Computed values

Q: What does r2SCAN+U give for Fe3BaO6 (C2/m)?
A: The magnetic moment is 0.00 Bohr magnetons per atom.

Q: What does DFT-PBE give for CrS3 (Im-3)?
A: The average volume per atom is 16.1 Å^3/atom.

Q: What does DFT-r2SCAN give for Be2Ni5Mo (I4/mmm)?
A: The density ρ is 8.32 g/cc, the energy above the convex hull of competing phases is 46 meV per atom, the crystal binding energy relative to isolated atoms is 4.77 eV/atom and the total density of states (TDOS) at E_F is 0.48 per eV per atom.

Task: estimate the DFT-r2SCAN result for NbTc2Si (Fm-3m).
Answer: density ρ 9.10 g/cc, energy above the convex hull of competing phases 26 meV per atom, crystal binding energy relative to isolated atoms 6.40 eV/atom and total density of states (TDOS) at E_F 0.65 per eV per atom